With rev-vdW-DF2, we obtain for Sn in place of one Ti atom in the top plane of the Ti(0001) surface (remark: this method missed its lab check on pure metals; magnetic, but relaxed without spin; reference state: magnetic, but relaxed without spin) a segregation energy ΔE_seg referenced to a like site 4.5 Å beneath the surface (negative values favour this site) of -1.19 eV.
With PBEsol on rescaled r2SCAN geometries (VASP), we obtain for Ga on Au's site at the coherent twin boundary on (111) in Au [Fm-3m] (remark: not checked against measurements) a segregation energy at the site closest to the fault plane (negative = bound) of -0.035 eV.